First-principles data

TASK gives a Si vacancy near the SiO2/4H-SiC(1-100) interface (4H-SiC side of interface 2, depth 3.8 Å, site with 4 C neighbors) (remark: one site in one model; a metastable level in HSE06; the same calculation in HSE06 missed its lab check) an E(-1/-2) − EV in terms of the 4H-SiC valence band edge of 1.98 eV.
r2SCAN-D4//rev-vdW-DF2 predicts that the sublimation 1/2 Ga2(C4H7O3)2(Me)4(s) → GaC6H13O3(g) (C4H7O3 has SMILES COC(=O)C(C)[O-]) (molecular crystal, space group P21, 2 formula units per primitive cell) (remark: the same calculation in rev-vdW-DF2 missed its lab check on differences between like compounds) has a vibrationless sublimation energy Δ_subE at 0 K of 118.1 kJ mol⁻¹ and an enthalpy of sublimation at 298 K of 112.0 kJ mol⁻¹.